Calculated properties

Compound, Space group, System, Method, Remark, Result, experiment
TcPd2PtO6, "Cmmm, No. 65", -, OFR2, -, density of states within about 0.2 eV of the Fermi level 0.597 states/eV per atom, -
Hf3MoRu2, "P4/mmm, No. 123", -, PBEsol, without LO-TO splitting, top optical phonon 221 cm⁻¹, -
Pb3ZnSTe2Se, "Pm, No. 6", "+2.4% uniaxial strain along [001], other dimensions held", PBEsol, -, lowest optical phonon at the zone centre (negative if imaginary) 31.83 cm⁻¹, -
MoOBr2I2, "C2/m, No. 12", -, rVV10, -, volume 28.2 Å³ per atom, -
PbCd2Te3, "Pmn21, No. 31", -, r2SCAN, -, volume 38.4 Å³ per atom, -
TiGeO4, "I-4m2, No. 119", -, r2SCAN, -, lowest optical phonon at the zone centre (negative if imaginary) 197.9 cm⁻¹; mean lattice thermal conductivity at 300 K 22.40 W/(m K); lattice thermal conductivity across the c axis at 300 K 24.79 W/(m K); lattice thermal conductivity along the c axis at 300 K 17.62 W/(m K); mean lattice thermal conductivity at 300 K with a single isotope of each element 22.80 W/(m K), -
Rb5CuO2Te, "P4/mmm, No. 123", -, HISS, -, mean electron mass 0.58 electron masses, -
ordered Cd0.6Zn0.4Se0.4Te0.6, "R3m, No. 160", -, r2SCAN, -, lowest optical phonon at the zone centre (negative if imaginary) 23.94 cm⁻¹, -
Ti4Zn, "I4/mmm, No. 139", -, PBEsol, -, elastic constant C33 154.3 GPa; elastic constant C44 64.87 GPa; Poisson's ratio (Hill average) 0.336; longitudinal speed of sound in a polycrystal 5.698 km/s; transverse speed of sound in a polycrystal 2.834 km/s; elastic Debye temperature 375.8 K, -
Ti2Cu2C, "R-3m, No. 166", -, MACE-MPA-0 (machine-learned potential), -, energy of formation -0.35 eV per atom, -
Ag5Sn, "C2, No. 5", -2% biaxial strain in the (100) plane, HSE06, -, volume 18.3 Å³ per atom, -
ordered LiIn0.5Al0.5SSe, "P1, No. 1", -, r2SCAN, doubtful, hole mass (harmonic mean over directions) 0.733 m_e, -
Ti2CoGe, F-43m, -, r2SCAN, -, Poisson's ratio (Hill average) 0.316; longitudinal speed of sound in a polycrystal 5.962 km/s; transverse speed of sound in a polycrystal 3.091 km/s; elastic Debye temperature 427.7 K, -
Pd2AuSn2, "P-3m1, No. 164", -, HSE06, -, calculated band gap 0.00 eV, -
Nb2AlC, "R-3m, No. 166", +1.5% biaxial strain in the (0001) plane, r2SCAN, -, strain normal to the (0001) plane -1.176 %, -
Ag2SbTe, "P-6m2, No. 187", -, HSE06, -, density of states within about 0.2 eV of the Fermi level 0.451 states/eV per atom, -
La2SnPbO2, P4mm, -, HSE06, -, highest zone-centre vibration of the computed cell 515.8 cm⁻¹; energy of mixing from LaSnO and LaPbO in the P4/nmm structure 3.047 meV/atom, -
ordered K0.5Li0.5BeSb, "P-3m1, No. 164", -, LDA, -, calculated smallest direct gap 1.114 eV, -
Hf2ZrGa3Al6, "Fmmm, No. 69", -, MS-B86bl, -, density of states within about 0.4 eV of the Fermi level 0.312 states/eV per atom, -
MnFePt2Ni8, "C2/m, No. 12", -, r2SCAN+rVV10, -, density of states within about 0.4 eV of the Fermi level 0.754 states/eV per atom; spin polarisation near the Fermi level -59.11 %; largest spin moment on one atom 3.793 μB, -
MgHg2SeTe2, "P3m1, No. 156", on the lattice of CdHg2SeTe2, PBE0, -, calculated band gap 0.88 eV, -
ZnSnP2, "P-4m2, No. 115", at 8 GPa, HSE06, -, calculated smallest direct gap 1.767 eV, "ZnSnP2 (chalcopyrite, I-42d) at ambient pressure: band gap = 1.45 eV"
Bi2Ti4O11, C2/m, +1% biaxial strain in the (001) plane, HSE06, -, lowest optical phonon at the zone centre (negative if imaginary) -69.96 cm⁻¹, -
ordered Hf0.5Zr0.5GeO4, "Cm, No. 8", at 10 GPa, r2SCAN, without LO-TO splitting, top optical phonon 847 cm⁻¹, -
ordered CdS0.4Se0.6, "R3m, No. 160", -, r2SCANh, -, calculated band gap 1.60 eV, -
CdSiPSb, "I212121, No. 24", -, PBEsol, -, energy of formation -0.01 eV per atom, -
ordered CsLaS0.5Se1.5, "P3m1, No. 156", -, evGW0@r2SCAN, -, calculated band gap 3.55 eV, -
Ag2MgGeSe2Te2, "C2, No. 5", -, HISS, -, calculated band gap 1.43 eV, -
BaZrSe3, "Pm-3m, No. 221", -, r2SCAN, -, birefringence (extraordinary less ordinary index) 0.000, -
Ag3VSSe3, "R3m, No. 160", -, PBEsol, -, bulk modulus 27 GPa, -
Si2C, "I-4m2, No. 119", -, AM05, -, density of states within about 0.2 eV of the Fermi level 0.172 states/eV per atom, -
CaLiLuIn, "F-43m, No. 216", -, HSE12s+SOC, -, calculated band gap 0.00 eV, -